With ωB97M-V//r²SCAN+rVV10, we obtain for the reaction O-H* + Hf(OtBu)4 → O-Hf(OtBu)3* + tBuOH (Hf(OtBu)4 = tetrakis(tert-butoxo)hafnium) at a full inhibitor layer of (dimethylamino)trimethylsilane (bound by SiMe3(NMe2) + H* → SiC3H9* + C2H7N; 2.5 per nm²) on amorphous HfO₂ with 6.7 OH/nm² (supercell area of 1.19 nm²) (remark: not checked against measurements; a surface atom is drawn up, over an unknown barrier; an unconfirmed saddle; one patch of a glass that a learned potential made; the top may be a constrained point on the way into the layer) a transition-state energy referenced to the reactants at infinite separation of 0.34 eV.